Computed values

Task: estimate the derived from harmonic phonons (r2SCAN+U, with PBEsol+U's Born charges) result for MnLi2O2F (C2/m).
Answer: r2SCAN+U lattice heat capacity per unit volume at 298 K in the harmonic approximation 3.66 MJ/(m³·K)

Task: estimate the r²SCAN result for Sn3Mg5 (P4/nmm) (wavelength: 633, thickness: 10).
Answer: minimum ħω_p over polarizations 1.33 eV, reflectivity at 633 nm 50 %, −ε′/ε″ (633 nm) 0.00, CIE 1976 lightness (L*) 80, CIELAB red–green component -2 and colour coordinate b* -7

Task: estimate the r2SCAN+rVV10 result for CuFeSe2 (I-42d).
Answer: formation energy per atom -0.3 eV/atom

Q: What does r2SCAN+D4 give for mercury(II) sulfate (Pmn2_1)?
A: The magnetic moment per atom is 0.0 μB per atom.